Computed values

[optB88-vdW] ZrHfCTe [P63mc], neutral Te-on-Hf antisite, 32-atom supercell, elemental reference states (remark: doubtful: it includes the strain energy of another functional's geometry): formation energy = 5.94 eV